Computed values

1. ErH2/AlGaSb2(110) metal-semiconductor junction: r2SCAN interface energy 0.58 J/m²
2. Pnma CaH2(001) on R-3 CrI3(0001): r2SCAN+rVV10 with HSE06 band edges valence offset (film less substrate) 0.67 eV, conduction offset (film less substrate) 3.32 eV
3. Hf(0001) (P63/mmc)/Nb2O5(100) (C2/c) stack: r2SCAN+rVV10 shortest distance across 2.00 Å, interface dipole -0.64 eV
4. InAs(110) (F-43m)/As2Se3(010) (P21/c) stack: r2SCAN+rVV10 work of separation 0.37 J/m², shortest distance across 2.94 Å, interface dipole 0.34 eV
5. VN/Si(001) metal-semiconductor junction: r2SCAN with HSE06 band edges (remark: this method failed its lab check) electron barrier 0.72 eV, hole barrier 0.40 eV
6. GaN(10-10) (P63mc)/Sr2Si(100) (Pnma): r2SCAN+rVV10 with HSE06 band edges valence offset (film less substrate) -2.37 eV, conduction offset (film less substrate) 0.04 eV
7. interstitial K at the SiO2/4H-SiC(0001) interface, 1.74×10¹⁴/cm²: r2SCAN (remark: energies inside the insulator are largely the cost of charging the slab; a lone dopant may differ; an idealized interface; this method failed its lab check) energy relative to the main interface site (as an interstitial, in the interior of 4H-SiC) 11.89 eV, energy relative to the main interface site (as an interstitial, in the interface) 0.00 eV, energy relative to the main interface site (as an interstitial, in the interior of SiO2) -1.81 eV
8. P63/m Ca5P3O12F(10-11) on P4mm PbTiO3(100): r2SCAN+rVV10 work of separation 1.10 J/m², shortest distance across 1.98 Å, interface dipole -0.15 eV